* Ir (space group Fm-3m), free-standing 1.09 nm thick (110) film, 8 atomic layers, with 9.5 Cl atoms/nm² adsorbed in an ordered layer on the top face, 300 K, current along [001]: PBEsol on rescaled r2SCAN geometries (remark: not checked against measurements; functionals differ widely on its moments; the adsorbed atoms are so close that they probably repel and overlap) ballistic conductance divided by width (G_b/W) 15.6 G₀/nm, ballistic conductance normalised to cross-sectional area 1.12 ×10¹⁵ S/m², conductance per unit cross section relative to bulk in the ballistic limit 0.543, σ/σ_bulk in the constant relaxation time approximation with τ = τ_bulk 0.252